Calculated properties

PBE predicts that CN$_3$Ti$_4$ (No. 221) (same cell size and shape as Zr$_4$CN$_3$) has a near-Fermi-level density of states (DOS, window half-width ≈ 0.2 eV) of 0.522 states/eV per atom.
PBEsol gives HfTi$_3$ (No. 44) (+1.2% axial strain in the [100] direction) a near-Fermi-level density of states (DOS, window half-width ≈ 0.2 eV) of 1.083 states/eV per atom, a mean Fermi velocity ⟨v$_F$⟩ of 2.596 10⁵ m/s, a strain energy of 0.951 meV atom⁻¹ and a uniaxial normal stress (compression negative) of 1.169 GPa.
optB88-vdW predicts that Al$_2$GeSiY$_2$ (No. 38) (under 4 GPa pressure) has a near-Fermi-level density of states (DOS, window half-width ≈ 0.2 eV) of 0.271 states/eV per atom.
PBEsol predicts that Co$_3$Cu$_2$ (No. 164) (+1.2% axial strain in the [0001] direction) has a near-Fermi-level density of states (DOS, window half-width ≈ 0.2 eV) of 0.702 states/eV per atom, a spin polarization around the Fermi energy of -51.18 %, a largest local spin magnetic moment μ$_{spin}$ of 1.567 μB, a strain energy of 1.385 meV atom⁻¹ and a uniaxial normal stress (compression negative) of 3.642 GPa.
TPSS gives CrReO6 (P4mm) a near-Fermi-level density of states (DOS, window half-width ≈ 0.2 eV) of 0.282 states/eV per atom.
PBE gives Cu3Bi2 (P-3m1) a near-Fermi-level density of states (DOS, window half-width ≈ 0.2 eV) of 0.412 states/eV per atom.
revTPSS gives AgMo (No. 65) (+3% axial strain in the [100] direction) a near-Fermi-level density of states (DOS, window half-width ≈ 0.2 eV) of 0.698 states/eV per atom and a mean Fermi velocity ⟨v$_F$⟩ of 5.589 10⁵ m/s.
optB88-vdW gives Co$_3$Ir$_3$MoTi (No. 6) a near-Fermi-level density of states (DOS, window half-width ≈ 0.2 eV) of 0.735 states/eV per atom.
LDA gives NNbTa (No. 8) ((001) biaxial strain, ε = +1.6%) a near-Fermi-level density of states (DOS, window half-width ≈ 0.2 eV) of 0.391 states/eV per atom.
PBE predicts that body-centered cubic Nb has a near-Fermi-level density of states (DOS, window half-width ≈ 0.2 eV) of 1.547 states/eV per atom, a mean Fermi velocity ⟨v$_F$⟩ of 5.512 10⁵ m/s and an E − E$_{fcc}$ of -321.0 meV atom⁻¹.
PBE predicts that PdPtRu$_2$Si$_2$ (No. 187) has a near-Fermi-level density of states (DOS, window half-width ≈ 0.2 eV) of 0.661 states/eV per atom.
vdW-DF-cx predicts that MnNbSi (No. 189) has a near-Fermi-level density of states (DOS, window half-width ≈ 0.2 eV) of 0.693 states/eV per atom, a spin polarization around the Fermi energy of 40.65 % and a largest local spin magnetic moment μ$_{spin}$ of 0.667 μB.
PBE+D3 predicts that CdS$_3$Sn (No. 160) (-3% axial strain in the [1$\bar{1}$00] direction) has a near-Fermi-level density of states (DOS, window half-width ≈ 0.2 eV) of 0.256 states/eV per atom.
PBEsol gives LaNaO$_6$Ru$_2$ (No. 38) ((001) biaxial strain, ε = +3%) a near-Fermi-level density of states (DOS, window half-width ≈ 0.2 eV) of 0.635 states/eV per atom, a spin polarization around the Fermi energy of -5.91 % and a largest local spin magnetic moment μ$_{spin}$ of 0.323 μB.
PBE predicts that Al$_6$TaW (No. 123) has a near-Fermi-level density of states (DOS, window half-width ≈ 0.2 eV) of 0.610 states/eV per atom, a Voigt–Reuss–Hill shear modulus of 41.26 GPa, an E$_{VRH}$ of 112.1 GPa, a C$_{11}$ of 145.3 GPa, a C$_{12}$ of 133.1 GPa and a C$_{13}$ of 114.9 GPa.
RPBE predicts that NbS$_2$Se$_2$W (No. 187) has a near-Fermi-level density of states (DOS, window half-width ≈ 0.2 eV) of 0.458 states/eV per atom.
PBEsol predicts that Al$_2$CuTi (No. 44) has a near-Fermi-level density of states (DOS, window half-width ≈ 0.2 eV) of 0.851 states/eV per atom and a mean Fermi velocity ⟨v$_F$⟩ of 3.389 10⁵ m/s.
optB88-vdW predicts that Ta$_2$TiW$_3$ (No. 10) ((100) biaxial strain, ε = -1.2%) has a near-Fermi-level density of states (DOS, window half-width ≈ 0.2 eV) of 0.980 states/eV per atom, a strain energy of 4.582 meV atom⁻¹ and an average in-plane stress (σ$_{xx}$ + σ$_{yy}$)/2 (tensile > 0) of -3.744 GPa.
PBEsol gives GeSiTi$_2$ (No. 51) ((010) biaxial strain, ε = +1%) a near-Fermi-level density of states (DOS, window half-width ≈ 0.2 eV) of 0.598 states/eV per atom, a strain energy of 0.728 meV atom⁻¹ and an average in-plane stress (σ$_{xx}$ + σ$_{yy}$)/2 (tensile > 0) of 0.810 GPa.
WC predicts that Pb2ZrRuO6 (Fm-3m) has a near-Fermi-level density of states (DOS, window half-width ≈ 0.2 eV) of 0.297 states/eV per atom, a spin polarization around the Fermi energy of -85.16 % and a largest local spin magnetic moment μ$_{spin}$ of 1.328 μB.
PBEsol predicts that Zr6FeTe2 (P-62m) (+0.75% shear strain between [0001] and [11-20]) has a near-Fermi-level density of states (DOS, window half-width ≈ 0.2 eV) of 0.856 states/eV per atom, a strain energy of 0.286 meV atom⁻¹ and a shearing stress (τ) of 0.582 GPa.
PBE gives HfRu$_5$ (No. 216) a near-Fermi-level density of states (DOS, window half-width ≈ 0.2 eV) of 1.755 states/eV per atom.
optB88-vdW predicts that Zr2Si3C3Sn2 (P3m1) (at 4 GPa) has a near-Fermi-level density of states (DOS, window half-width ≈ 0.2 eV) of 0.531 states/eV per atom.
PBEsol predicts that GaIn$_2$SeTe$_2$ (No. 71) (-3% axial strain in the [010] direction) has a near-Fermi-level density of states (DOS, window half-width ≈ 0.2 eV) of 0.411 states/eV per atom, a strain energy of 7.671 meV atom⁻¹ and a uniaxial normal stress (compression negative) of -3.142 GPa.
LDA gives BiCuH$_4$ (No. 65) (under 3 GPa pressure) a near-Fermi-level density of states (DOS, window half-width ≈ 0.2 eV) of 0.231 states/eV per atom.
r2SCAN gives Li$_2$MgSb (No. 123) (same cell size and shape as Li$_2$MgBi) a near-Fermi-level density of states (DOS, window half-width ≈ 0.2 eV) of 0.192 states/eV per atom and a mean Fermi velocity ⟨v$_F$⟩ of 8.653 10⁵ m/s.
r2SCAN gives As$_2$CaPd$_2$ (No. 139) a near-Fermi-level density of states (DOS, window half-width ≈ 0.2 eV) of 0.350 states/eV per atom.
LDA predicts that Te (Pm-3m) (at 4 GPa) has a near-Fermi-level density of states (DOS, window half-width ≈ 0.2 eV) of 0.511 states/eV per atom and a mean Fermi velocity ⟨v$_F$⟩ of 16.71 10⁵ m/s.
r2SCAN gives B$_6$CrMg$_2$ (No. 191) (remark: doubtful) a near-Fermi-level density of states (DOS, window half-width ≈ 0.2 eV) of 0.254 states/eV per atom.
PBEsol gives FeNiSbBr (P3m1) (on the lattice of FeNiAsBr) a near-Fermi-level density of states (DOS, window half-width ≈ 0.2 eV) of 1.036 states/eV per atom, a mean Fermi velocity ⟨v$_F$⟩ of 2.005 10⁵ m/s, a spin polarization around the Fermi energy of -44.51 % and a largest local spin magnetic moment μ$_{spin}$ of 2.086 μB.
r2SCAN predicts that FeSTeTi$_6$ (No. 174) has a near-Fermi-level density of states (DOS, window half-width ≈ 0.2 eV) of 0.904 states/eV per atom.
LDA predicts that RhTi$_2$ (No. 140) has a near-Fermi-level density of states (DOS, window half-width ≈ 0.2 eV) of 1.635 states/eV per atom.